First-principles data

1. amorphous indium-zinc oxide (1:1 In:Zn), Zn atom (bonded to 4 O; to 5 O without the defect; 2.08 Å from the defect) at an O vacancy (charge +2; the missing O was bonded to 2 In and 2 Zn; nearest metals Zn at 2.1 Å, Zn at 2.2 Å, In at 2.3 Å, In at 2.8 Å and In at 3.3 Å): r2SCAN (remark: not checked against measurements; a learned potential made the glass; without the cell's charged background, about 0.2 eV higher per unit of positive charge; with the core hole its sign may differ) initial-state chemical shift of the Zn 1s binding energy from its mean in the defect-free film 0.42 eV, initial-state Zn 1s core-level shift (CLS) from the same atom's binding energy in the pristine structure 0.57 eV
2. amorphous indium-zinc oxide (1:5 In:Zn), Zn atom (bonded to 4 O; 3.65 Å from the defect) at an O vacancy (charge 0; the missing O was bonded to 1 In and 3 Zn; nearest metals Zn at 1.5 Å, Zn at 2.0 Å, Zn at 2.4 Å, In at 2.5 Å and Zn at 3.1 Å): r2SCAN (remark: not checked against measurements; a learned potential made the glass; with the core hole its sign may differ) initial-state chemical shift of the Zn 1s binding energy from its mean in the defect-free film -0.34 eV, initial-state Zn 1s core-level shift (CLS) from the same atom's binding energy in the pristine structure -0.04 eV
3. amorphous gallium-zinc oxide (1:2 Ga:Zn), Zn atom (bonded to 4 O; 3.58 Å from the defect) at an O vacancy (charge +2; the missing O was bonded to 2 Ga and 1 Zn; nearest metals Zn at 2.8 Å, Ga at 2.9 Å, Ga at 3.0 Å, Zn at 3.0 Å and Ga at 3.3 Å): r2SCAN (remark: not checked against measurements; a learned potential made the glass; includes a lasting rearrangement of the glass; without the cell's charged background, about 0.2 eV higher per unit of positive charge; with the core hole its sign may differ) initial-state chemical shift of the Zn 1s binding energy from its mean in the defect-free film 0.36 eV, initial-state Zn 1s core-level shift (CLS) from the same atom's binding energy in the pristine structure -0.19 eV
4. amorphous indium-zinc oxide (1:2 In:Zn), Zn atom (bonded to 4 O; 3.93 Å from the defect) at interstitial H (charge -1; as a hydroxyl; nearest metals Zn at 2.2 Å, Zn at 2.2 Å, Zn at 2.6 Å, In at 2.7 Å and In at 2.9 Å): r2SCAN (remark: not checked against measurements; a learned potential made the glass; it may ionize in a larger cell; metals trap two of the electrons, and in HSE06 such forms are almost never as stable as charge +1; without the cell's charged background, about 0.2 eV higher per unit of positive charge; with the core hole its sign may differ) initial-state chemical shift of the Zn 1s binding energy from its mean in the defect-free film -0.04 eV, initial-state Zn 1s core-level shift (CLS) from the same atom's binding energy in the pristine structure 0.13 eV
5. amorphous In-Ga-Zn oxide (In:Ga:Zn = 1:3:6), Zn atom (bonded to 4 O; 2.67 Å from the defect) at an O vacancy (charge +2; the missing O was bonded to 1 Ga and 3 Zn; nearest metals Ga at 2.0 Å, Zn at 2.1 Å, Zn at 2.7 Å, Zn at 2.8 Å and Ga at 3.4 Å): r2SCAN (remark: not checked against measurements; a learned potential made the glass; without the cell's charged background, about 0.2 eV higher per unit of positive charge; with the core hole its sign may differ) initial-state chemical shift of the Zn 1s binding energy from its mean in the defect-free film 0.53 eV, initial-state Zn 1s core-level shift (CLS) from the same atom's binding energy in the pristine structure 0.51 eV
6. amorphous In-Ga-Zn oxide (In:Ga:Zn = 5:1:3), Zn atom (bonded to 5 O; 3.01 Å from the defect) at interstitial H (charge +1; as a hydroxyl; nearest metals Ga at 2.3 Å, In at 2.5 Å, Ga at 2.8 Å, In at 2.9 Å and Zn at 3.0 Å): r2SCAN (remark: not checked against measurements; a learned potential made the glass; includes a lasting rearrangement of the glass; without the cell's charged background, about 0.2 eV higher per unit of positive charge; with the core hole its sign may differ) initial-state chemical shift of the Zn 1s binding energy from its mean in the defect-free film -0.01 eV, initial-state Zn 1s core-level shift (CLS) from the same atom's binding energy in the pristine structure 0.37 eV